DFT results

crystal & symmetry & system & functional & remark & result \\
\hline
Au₃Mg₂ & P3̄m1 & (0001) slab, film 11.2 angstroms in thickness & LDA & doubtful & density of states within about 0.2 eV of the Fermi energy 0.347 states/eV per atom \\
MoGe2 & Pnma & (001) surface, 12.8 Å film & PBEsol & - & density of states within about 0.2 eV of the Fermi energy 0.373 states/eV per atom \\
Mo4GaS8 & F-43m & (001) surface, 9.8 Å film & PBE & - & density of states within about 0.2 eV of the Fermi energy 0.308 states/eV per atom; DOS spin polarization near EF -6.15 %; max. atomic spin moment ms 0.143 μ_B \\
CuAuSn & - & (001) film, thickness of about 13 Å, with substitution of the outermost Sn by Si & PBE & doubtful & density of states within about 0.2 eV of the Fermi energy 0.317 states/eV per atom \\
PbTiTe₃ & R3m & - & LDA & - & density of states within about 0.2 eV of the Fermi energy 0.591 states/eV per atom \\
bcc Au & - & (1 1 1) slab, film 5.6 angstroms in thickness & PBEsol & - & density of states within about 0.2 eV of the Fermi energy 0.223 states/eV per atom \\
B1 ZrC & - & (0 0 1) slab, film 7.0 angstroms in thickness & LDA & - & density of states within about 0.2 eV of the Fermi energy 0.194 states/eV per atom \\
WP₂ & C2/m & - & PBE & - & density of states within about 0.2 eV of the Fermi energy 0.274 states/eV per atom \\
TiSi & Cmmm & (0 1 0) slab, film 4.1 angstroms in thickness & PBEsol & - & density of states within about 0.2 eV of the Fermi energy 0.561 states/eV per atom \\
Ge4SiC3 & P3m1 & (11-20) surface, 8.4 Å film & PBEsol & - & density of states within about 0.2 eV of the Fermi energy 0.292 states/eV per atom \\
PtNiSi₂ & Pmn2₁ & - & r²SCAN+rVV10 & - & density of states within about 0.2 eV of the Fermi energy 0.271 states/eV per atom \\
ordered Hf₀.₅Ti₀.₅Si & P2₁/m & - & PBE & - & density of states within about 0.2 eV of the Fermi energy 0.273 states/eV per atom \\
BaSrRuO₄ & I4mm & (1 0 0) slab, film 7.8 angstroms in thickness & PW91 & - & density of states within about 0.2 eV of the Fermi energy 0.649 states/eV per atom \\
Ru2CoCu & Pmmm & (110) surface, 6.3 Å film & PW91 & doubtful & density of states within about 0.2 eV of the Fermi energy 1.425 states/eV per atom \\
Ti2O & - & (10-11) film, about 11 Å thick, with Co for the outermost Ti & r²SCAN & - & density of states within about 0.2 eV of the Fermi energy 0.446 states/eV per atom \\
nickeline (NiAs) & P63/mmc & (10-10) surface, 15.6 Å film & r²SCAN+rVV10 & - & density of states within about 0.2 eV of the Fermi energy 0.519 states/eV per atom \\
IrCoSi₄ & P4/mmm & (1 0 1) slab, film 12.8 angstroms in thickness & PBE & - & density of states within about 0.2 eV of the Fermi energy 0.347 states/eV per atom \\
In2PSb & R3m & - & PBEsol & - & density of states within about 0.2 eV of the Fermi energy 0.051 states/eV per atom \\
Al₂CS & R3̄m & - & PBEsol & doubtful & density of states within about 0.2 eV of the Fermi energy 0.041 states/eV per atom \\
PdAuSn2 & P-3m1 & (10-10) surface, 10.8 Å film & PBEsol & doubtful & density of states within about 0.2 eV of the Fermi energy 0.509 states/eV per atom \\
LuNi₂B₂C & I4/mmm & (1 0 0) slab, film 5.2 angstroms in thickness & PBE & - & density of states within about 0.2 eV of the Fermi energy 0.551 states/eV per atom \\
HfZrAu4 & C2/m & (100) surface, 4.4 Å film & PBEsol & - & density of states within about 0.2 eV of the Fermi energy 0.954 states/eV per atom \\
LaCo2Ge & R-3m & (11-20) surface, 4.0 Å film & LDA & - & density of states within about 0.2 eV of the Fermi energy 0.963 states/eV per atom \\
LuNi₄P₂ & P4₂/mnm & (0 0 1) slab, film 8.9 angstroms in thickness & PBE & - & density of states within about 0.2 eV of the Fermi energy 0.737 states/eV per atom \\
TiNb₂CN₂ & I4mm & - & PBE & - & density of states within about 0.2 eV of the Fermi energy 0.413 states/eV per atom \\
Ni3Ga4 & C2/m & - & r²SCAN+rVV10 & - & density of states within about 0.2 eV of the Fermi energy 0.437 states/eV per atom \\
Ti₂CTe₂ & I4/mmm & sheet, 2-layer & r²SCAN+rVV10 & - & density of states within about 0.2 eV of the Fermi energy 0.771 states/eV per atom \\
MnCoAl₂ & P4/mmm & (1 1 0) slab, film 5.9 angstroms in thickness & PBEsol & - & density of states within about 0.2 eV of the Fermi energy 0.889 states/eV per atom; DOS spin polarization near EF -21.91 %; max. atomic spin moment ms 2.866 μ_B \\
Sc₃In & Pm3̄m & (1 1 1) slab, film 7.7 angstroms in thickness & PBEsol & - & density of states within about 0.2 eV of the Fermi energy 1.643 states/eV per atom \\
TaNb₂CN₂ & Immm & (0 0 1) slab, film 9.5 angstroms in thickness & PBE & doubtful & density of states within about 0.2 eV of the Fermi energy 0.560 states/eV per atom \\
RuB₂ & Pmmn & (1 0 0) slab, film 8.6 angstroms in thickness & BLYP & - & density of states within about 0.2 eV of the Fermi energy 0.296 states/eV per atom \\
B2 NiMn & - & (1 1 0) slab, film 6.1 angstroms in thickness & PBEsol & - & density of states within about 0.2 eV of the Fermi energy 0.756 states/eV per atom; DOS spin polarization near EF -18.37 %; max. atomic spin moment ms 3.535 μ_B \\